## NaCl-type MgO with 2 Be substituted for Mg per 16 formula units, single SQS, (001) film coherently strained to VN, space group P1
DFT (LDA) results
remark: not checked against measurements
energy cost of straining the stress-free cell: 17.6 meV per formula unit
mean biaxial stress (negative if compressive): -7.4 GPa
biaxial epitaxial strain η (negative = compressive, positive = tensile): -2.26 %

## interstitial F at the Σ5 (310)[001] symmetric tilt grain boundary in CsCl-type RuAl, 1.18 solute atoms per nm²
LAK + Landauer transport results
remark: the same calculation in r2SCAN missed its lab check on pure metals' clean boundaries; may not be converged
increase in resistance-area product over the clean boundary: 0.050 fΩ m²
areal resistance: 2.62 fΩ m²
mean electron reflection probability: 77.3 %
area-normalised Landauer conductance, G/A: 0.2950 ×10¹⁵ S/m²

## step HI* + Cl* → HCl* + I* on the (0001) facet of Ru
harmonic transition-state theory on r²SCAN+rVV10//rev-vdW-DF2 results
remark: the same calculation in rev-vdW-DF2 missed its lab check on barriers
common logarithm of the rate constant of the back reaction in s⁻¹ per site, at 300 °C and unit coverages: 8.4

## diamond cubic Si [Fd-3m], vacancy of Si next to interstitial F, charge 0, spin 1/2, about Cs symmetry, nucleus: Si with 3 Si at 2.32 to 2.33 Å, with the most spin
PBEsol on HSE06 geometries results
remark: the isotropic part lacks core polarization
²⁹Si Fermi contact term: -196 MHz
anisotropic part b of the silicon-29 hyperfine interaction (where A∥ = a + 2b): -45.5 MHz

## [Ag(C2H2N3)(H2O)](aq), linear, singlet, ligand bound by 1 ring N; ligand, in any protonation state: 1,2,4-triazole
ωB97M-V/SMD//B3LYP-D4 with no outer waters results
ligand ring N–Ag Wiberg bond order: 0.35
Ag–O(water) Wiberg bond order: 0.18

## isolated neutral F–Zn diatomic system, state: lowest found, energy reference: free atoms
scalar-relativistic Hartree-Fock results
remark: not checked against measurements
interatomic potential energy U(r) at r = 0.15 Å: 9157.4 eV
interatomic potential energy U(r) at r = 0.2 Å: 5200.7 eV
interatomic potential energy U(r) at r = 0.25 Å: 3274.9 eV
interatomic potential energy U(r) at r = 0.3 Å: 2213.2 eV
interatomic potential energy U(r) at r = 0.35 Å: 1491.9 eV
interatomic potential energy U(r) at r = 0.4 Å: 1022.2 eV

## α-aluminium oxide, point defect Cu_Al, neutral charge state, spin moment 2 μ_B, defect density 1×10²⁰ cm⁻³
r²SCAN + T-matrix and Boltzmann transport results
remark: this method missed its lab check; leaves out scattering by the defect's spin or reorientation
in-plane (⊥ c) lattice thermal conductivity at 300 K: 34.3 W/(m·K)
κ_ph(300 K) along c: 35.3 W/(m·K)

## monoclinic indium gallium zinc oxide (InGaZnO4) [P2/m, #10], v_Zn-H_i pair, no cation disorder, net spin moment per supercell 1 μB in charge state +2 and 0 μB in charge state +1
DFT-r2SCAN results
remark: one charge would lose its carrier to a band; this method missed its lab check
(2+/1+) level relative to the valence band maximum: -0.26 eV
(2+/1+) level's depth below the conduction band minimum: 2.05 eV

## hydroxyl-covered monoclinic ZrO2(-111) with a bridging OH density of 4.5 × 10¹⁴ cm⁻², surface Zr atom (bonded to 6 O; 1.4 Å below the adsorbate-free surface's top heavy atom) beside intact adsorbed acetic acid, at a coverage of 0.75/nm²
HSE06 ΔSCF on r²SCAN+rVV10 geometries results
remark: its lab check passed, but had no case like this; its calibration, in a metal, may not carry over; at best metastable, as a reacted form is lower; a bond of the surface opens; less sure for a transition metal in a compound
Zr 3d5/2 core-level binding energy (CLBE, from the surface's pre-adsorption vacuum level, aligned to one measured peak): 186.45 eV

## a free-standing (001) film of 6 cation layers cut from tetragonal (P42/nmc) HfO2, indexed on a 3.6 × 3.6 × 5.2 Å cell, 1×2 cell, bare
r²SCAN+rVV10 results
remark: not checked against measurements; it may have no barrier to the lower form; only metastable
⟨q_Bader⟩ of cations in cation layer 1 (surface layer = 1, average of both faces): 2.59 e
⟨q_Bader⟩ of cations in cation layer 2 (surface layer = 1, average of both faces): 2.65 e
⟨q_Bader⟩ of cations in cation layer 3 (surface layer = 1, average of both faces): 2.66 e

## amorphous SiO2 surface with an OH density of 4.1 nm⁻², reaction O-H* + Ru(acac)2(CO)2 → O-Ru(acac)(CO)2* + Hacac (Ru(acac)2(CO)2 = bis(acetylacetonato)dicarbonylruthenium) at a full inhibitor layer of bis(dimethylamino)dimethylsilane (bound by SiMe2(NMe2)2 + H* → SiC4H12N* + C2H7N; 2.1 per nm²), less one molecule per cell,, lateral cell area 1.45 nm², under 10 Pa of gas
transition-state theory on optB88-vdW//r²SCAN+rVV10 results
remark: not checked against measurements; one patch of a glass that a learned potential made; the reference layer relaxed to a lower form; the slab has a lower form; with estimated vibrations
log10(r_net / s⁻¹) per site at 150 °C, competing reactions neglected: -10.1
log10(r_net / s⁻¹) per site at 250 °C, competing reactions neglected: -6.9
log10(r_net / s⁻¹) per site at 350 °C, competing reactions neglected: -6.3

## (10-14) surface of MgCl2, ligand transfer Cl* + H(Me2amd) → Me2amd* + HCl (Me2amd = N,N'-dimethylacetamidinate), which hands Me2amd to a top Mg atom (originally bonded to 5 Cl), simulation cell with a 1.56 nm² cross-section parallel to the surface
rev-vdW-DF2//r²SCAN+rVV10 results
remark: not checked against measurements
adsorption energy before reaction (negative if bound): -1.35 eV
E(adsorbed products) − E(separated reactants): 0.44 eV
ΔE_rxn (separated reactants → separated products, lowest-energy surface configuration found): 0.37 eV

## near-interfacial V_O (H added) in Al2O3/Si(001), 0.2 Å into the amorphous Al2O3 from interface 1, the upper (001) face of Si against Al2O3
DFT-r2SCAN results
remark: one site in one model; not checked against measurements
hydrogen binding energy (positive when bound, relative to the free atom) for a charge-conserving reaction at q = 0: 1.51 eV
binding energy E_b with respect to a free H atom (E_F at the Si VBM, E_b > 0 if bound): 2.25 eV
BE relative to gas-phase atomic H (E_F = (E_C + E_V)/2 of Si, positive = favorable binding): 1.87 eV

## first intermediate in the aqueous cleavage of the Si-O bond of Si(CH3)(OH)2-OSi(OH)3 (a cluster model of a low-k organosilicate) by HF with H3O⁺, 3 further explicit waters, etchant at 1 mol/L, its parts already together, associative path; at this point: adduct
ωB97M-V/SMD//B3LYP-D4 results
Si-O Wiberg bond order (bond to the leaving group): 0.68
IAO charge on the central Si atom: 1.84 e
IAO partial charge of the leaving oxygen atom: -1.02 e
Wiberg bond index of the newly formed Si–F bond: 0.50

## the reaction TiCpCl3(g) + 15/2 [AlH(CH3)2]2(g) → Al3Ti(s) + AlCp(g) + 10 Al(CH3)3(g) + AlCl3(g) + 15/2 H2(g)
CCSD(T) with measured sublimation enthalpies and rev-vdW-DF2's formation energy of the solid results
ΔH_r at 298 K: 5.29 eV

## S adatom (on Se face) on free-standing Janus 2H-WSSe monolayer
DFT-HSE06 results
remark: the same atoms are lower as another defect; such values missed their lab check
(0/1-) level relative to the valence band maximum: 2.44 eV
(0/1-) level's depth below the conduction band minimum: -0.20 eV
(0/-1) charge transition level relative to the vacuum level: -3.38 eV